First-principles data

Ir5Cu in P4/mmm; PBEsol; resistivity–mean free path product in the basal plane: 4.920 10⁻¹⁶ Ω m²; ρ0 × λ (∥ c): 6.970 10⁻¹⁶ Ω m²; Poisson's ratio νH in the Hill approximation: 0.264; polycrystalline longitudinal elastic wave velocity vl: 5.262 km s⁻¹; transverse wave speed cT in a polycrystalline solid: 2.980 km s⁻¹; Debye temperature ΘD from the average sound velocity: 412.7 K
CaIrGaAl in R3m; r2SCAN; resistivity–mean free path product in the basal plane: 12.37 10⁻¹⁶ Ω m²; ρ0 × λ (∥ c): 221.6 10⁻¹⁶ Ω m²
tetragonal Pd₃Pt in I4/mmm; PBEsol; resistivity–mean free path product in the basal plane: 4.236 10⁻¹⁶ Ω m²; ρ0 × λ (∥ c): 4.606 10⁻¹⁶ Ω m²
tetragonal CuGa₂V in P4/mmm; r2SCAN; resistivity–mean free path product in the basal plane: 17.99 10⁻¹⁶ Ω m²; ρ0 × λ (∥ c): 17.17 10⁻¹⁶ Ω m²
rhombohedral Mo₂NSn in R3m; PBEsol; resistivity–mean free path product in the basal plane: 9.528 10⁻¹⁶ Ω m²
trigonal AuNi₃Sn₂ in P3̄m1; PBEsol; resistivity–mean free path product in the basal plane: 9.490 10⁻¹⁶ Ω m²; ρ0 × λ (∥ c): 13.53 10⁻¹⁶ Ω m²; Poisson's ratio νH in the Hill approximation: 0.385; polycrystalline longitudinal elastic wave velocity vl: 4.266 km s⁻¹; transverse wave speed cT in a polycrystalline solid: 1.844 km s⁻¹; Debye temperature ΘD from the average sound velocity: 253.8 K
AuIn2Sn in I-4m2; r2SCAN; resistivity–mean free path product in the basal plane: 8.644 10⁻¹⁶ Ω m²; ρ0 × λ (∥ c): 9.151 10⁻¹⁶ Ω m²
tetragonal Au₂Pd₂Zn in I4/mmm; PBEsol; resistivity–mean free path product in the basal plane: 10.76 10⁻¹⁶ Ω m²; ρ0 × λ (∥ c): 11.10 10⁻¹⁶ Ω m²; Poisson's ratio νH in the Hill approximation: 0.376; polycrystalline longitudinal elastic wave velocity vl: 4.043 km s⁻¹; transverse wave speed cT in a polycrystalline solid: 1.800 km s⁻¹; Debye temperature ΘD from the average sound velocity: 244.3 K
trigonal Al₂Au₂CaSr in P3̄m1; PBEsol; resistivity–mean free path product in the basal plane: 11.43 10⁻¹⁶ Ω m²; ρ0 × λ (∥ c): 22.77 10⁻¹⁶ Ω m²; Poisson's ratio νH in the Hill approximation: 0.308; polycrystalline longitudinal elastic wave velocity vl: 3.676 km s⁻¹; transverse wave speed cT in a polycrystalline solid: 1.937 km s⁻¹; Debye temperature ΘD from the average sound velocity: 227.1 K
SrAu3Zn2 in P6/mmm; PBEsol; resistivity–mean free path product in the basal plane: 14.28 10⁻¹⁶ Ω m²; ρ0 × λ (∥ c): 7.389 10⁻¹⁶ Ω m²; Poisson's ratio νH in the Hill approximation: 0.364; polycrystalline longitudinal elastic wave velocity vl: 3.394 km s⁻¹; transverse wave speed cT in a polycrystalline solid: 1.570 km s⁻¹; Debye temperature ΘD from the average sound velocity: 195.6 K
trigonal NiRu₂ in P3̄m1, +2.4% biaxial strain in the (0001) plane, other dimensions held; PBEsol; resistivity–mean free path product in the basal plane: 3.885 10⁻¹⁶ Ω m²; ρ0 × λ (∥ c): 6.671 10⁻¹⁶ Ω m²; strain energy per atom: 30.87 meV per atom; direction-averaged in-plane stress σip (positive for tension): 15.39 GPa
Ba2Ga in I4/mcm; PBEsol; resistivity–mean free path product in the basal plane: 29.79 10⁻¹⁶ Ω m²; ρ0 × λ (∥ c): 21.47 10⁻¹⁶ Ω m²; Poisson's ratio νH in the Hill approximation: 0.287; polycrystalline longitudinal elastic wave velocity vl: 2.589 km s⁻¹; transverse wave speed cT in a polycrystalline solid: 1.415 km s⁻¹; Debye temperature ΘD from the average sound velocity: 136.4 K
Ta3Mo2Rh in P4/mmm; PBEsol; resistivity–mean free path product in the basal plane: 10.80 10⁻¹⁶ Ω m²; ρ0 × λ (∥ c): 17.95 10⁻¹⁶ Ω m²; Poisson's ratio νH in the Hill approximation: 0.357; polycrystalline longitudinal elastic wave velocity vl: 4.954 km s⁻¹; transverse wave speed cT in a polycrystalline solid: 2.336 km s⁻¹; Debye temperature ΘD from the average sound velocity: 309.8 K
rhombohedral CY in R3̄m, on the lattice of YB; PBEsol; resistivity–mean free path product in the basal plane: 8.651 10⁻¹⁶ Ω m²; ρ0 × λ (∥ c): 80.12 10⁻¹⁶ Ω m²
ZrTiN2 in R-3m; PBEsol; resistivity–mean free path product in the basal plane: 7.054 10⁻¹⁶ Ω m²; ρ0 × λ (∥ c): 6.442 10⁻¹⁶ Ω m²
tetragonal ordered ZnZr₀.₅Ti₀.₅ in P4mm, on the lattice of Mg2ZrTi; r2SCAN; resistivity–mean free path product in the basal plane: 11.84 10⁻¹⁶ Ω m²; ρ0 × λ (∥ c): 21.26 10⁻¹⁶ Ω m²
ScSb in P63/mmc, at 0.5 GPa; PBEsol; resistivity–mean free path product in the basal plane: 34.57 10⁻¹⁶ Ω m²; ρ0 × λ (∥ c): 53.40 10⁻¹⁶ Ω m²
YGeTe in P4/nmm; PBEsol; resistivity–mean free path product in the basal plane: 11.40 10⁻¹⁶ Ω m²; ρ0 × λ (∥ c): 24.12 10⁻¹⁶ Ω m²; Poisson's ratio νH in the Hill approximation: 0.244; polycrystalline longitudinal elastic wave velocity vl: 4.289 km s⁻¹; transverse wave speed cT in a polycrystalline solid: 2.497 km s⁻¹; Debye temperature ΘD from the average sound velocity: 284.9 K
tetragonal AgAlGa₂La in I4̄m2; PBEsol; resistivity–mean free path product in the basal plane: 20.50 10⁻¹⁶ Ω m²; ρ0 × λ (∥ c): 30.74 10⁻¹⁶ Ω m²; Poisson's ratio νH in the Hill approximation: 0.249; polycrystalline longitudinal elastic wave velocity vl: 4.769 km s⁻¹; transverse wave speed cT in a polycrystalline solid: 2.758 km s⁻¹; Debye temperature ΘD from the average sound velocity: 336.5 K
TaWVC3 in R3; PBEsol; resistivity–mean free path product in the basal plane: 7.448 10⁻¹⁶ Ω m²; ρ0 × λ (∥ c): 9.339 10⁻¹⁶ Ω m²; Poisson's ratio νH in the Hill approximation: 0.275; polycrystalline longitudinal elastic wave velocity vl: 6.830 km s⁻¹; transverse wave speed cT in a polycrystalline solid: 3.807 km s⁻¹; Debye temperature ΘD from the average sound velocity: 581.0 K
tetragonal AgHfNi in I4mm; BEEF-vdW; resistivity–mean free path product in the basal plane: 14.15 10⁻¹⁶ Ω m²; ρ0 × λ (∥ c): 19.54 10⁻¹⁶ Ω m²
tetragonal AuNNi₂Zn in P4/mmm, on the lattice of MgNi2AuN; r2SCAN; resistivity–mean free path product in the basal plane: 15.99 10⁻¹⁶ Ω m²; ρ0 × λ (∥ c): 9.688 10⁻¹⁶ Ω m²
tetragonal CdPd₂Ti in P4/mmm; r2SCAN; resistivity–mean free path product in the basal plane: 10.62 10⁻¹⁶ Ω m²; ρ0 × λ (∥ c): 9.221 10⁻¹⁶ Ω m²
rhombohedral InSSc₂ in R3m; PBEsol; resistivity–mean free path product in the basal plane: 15.53 10⁻¹⁶ Ω m²; ρ0 × λ (∥ c): 33.92 10⁻¹⁶ Ω m²; Poisson's ratio νH in the Hill approximation: 0.256; polycrystalline longitudinal elastic wave velocity vl: 5.449 km s⁻¹; transverse wave speed cT in a polycrystalline solid: 3.122 km s⁻¹; Debye temperature ΘD from the average sound velocity: 378.5 K
tetragonal La₃Sn in I4/mmm; r2SCAN; resistivity–mean free path product in the basal plane: 10.74 10⁻¹⁶ Ω m²; ρ0 × λ (∥ c): 14.81 10⁻¹⁶ Ω m²
tetragonal Au₂Ti in P4/nmm; PBEsol; resistivity–mean free path product in the basal plane: 11.21 10⁻¹⁶ Ω m²; ρ0 × λ (∥ c): 37.16 10⁻¹⁶ Ω m²; Poisson's ratio νH in the Hill approximation: 0.361
Au2ZnSb in R3m; r2SCAN; resistivity–mean free path product in the basal plane: 10.17 10⁻¹⁶ Ω m²; ρ0 × λ (∥ c): 18.30 10⁻¹⁶ Ω m²
tetragonal AgBaGa in P4/nmm; PBEsol; resistivity–mean free path product in the basal plane: 11.96 10⁻¹⁶ Ω m²; ρ0 × λ (∥ c): 68.93 10⁻¹⁶ Ω m²; Poisson's ratio νH in the Hill approximation: 0.306; polycrystalline longitudinal elastic wave velocity vl: 2.543 km s⁻¹; transverse wave speed cT in a polycrystalline solid: 1.345 km s⁻¹; Debye temperature ΘD from the average sound velocity: 148.6 K
V2CuC in R-3m; r2SCAN; resistivity–mean free path product in the basal plane: 9.176 10⁻¹⁶ Ω m²; ρ0 × λ (∥ c): 10.70 10⁻¹⁶ Ω m²
BaZn2GeSi in I4mm; PBEsol; resistivity–mean free path product in the basal plane: 25.24 10⁻¹⁶ Ω m²; ρ0 × λ (∥ c): 37.94 10⁻¹⁶ Ω m²; Poisson's ratio νH in the Hill approximation: 0.219; polycrystalline longitudinal elastic wave velocity vl: 4.599 km s⁻¹; transverse wave speed cT in a polycrystalline solid: 2.760 km s⁻¹; Debye temperature ΘD from the average sound velocity: 333.3 K
tetragonal NiPt₂Ti in I4/mmm; r2SCAN; resistivity–mean free path product in the basal plane: 15.90 10⁻¹⁶ Ω m²; ρ0 × λ (∥ c): 10.88 10⁻¹⁶ Ω m²
Y3AuZn2 in P4/mmm; PBEsol; resistivity–mean free path product in the basal plane: 13.96 10⁻¹⁶ Ω m²; ρ0 × λ (∥ c): 18.84 10⁻¹⁶ Ω m²; Poisson's ratio νH in the Hill approximation: 0.290; polycrystalline longitudinal elastic wave velocity vl: 4.036 km s⁻¹; transverse wave speed cT in a polycrystalline solid: 2.194 km s⁻¹; Debye temperature ΘD from the average sound velocity: 260.3 K